Q: What does DD-PBE0 on HSE06 geometries give for the iron-boron pair (Fe_Ga–B_Ga) in wurtzite gallium(III) nitride (space group No. 186) (charge -1, spin 2, about C1 symmetry, nucleus: Ga with 4 N at 1.92 to 1.96 Å, 3.18 Å from the atom with the most spin)?
A: The CQ(⁶⁹Ga) is -8.39 MHz and the net unpaired spin inside the atomic Voronoi polyhedron is 0.006 electrons.